Computed values

| Formula | Case | Method | Remark | ω_harm (intensity-weighted mean) [cm^-1] |
|---|---|---|---|---|
| (101)-oriented alpha-cristobalite SiO₂ with 4.9 Q3 Si-OH surface sites per nm² | band of the rock of CH3 bonded to Si (mixed with the antisymmetric Si-C stretch of CH3 bonded to Si; the 3rd highest in wavenumber of 3 such; 2 modes per cell) at the reacting site before the step O-SiMe3* + HfCl4 → O-HfCl3* + SiMe3Cl (earlier: SiMe3(NMe2) binds at O-H and loses NMe2 as HNMe2), 1.6 nm² cell | rev-vdW-DF2 | such values missed their lab check in r2SCAN+rVV10; less sure, as it couples to atoms that were held | 659 |